First-principles data

ordered Ga<sub>0.25</sub>Al<sub>0.75</sub>As<sub>0.25</sub>P<sub>0.5</sub>Sb<sub>0.25</sub> in Amm2
functional: HSE
average distance between P and its 4 nearest neighbours: 2.411 Å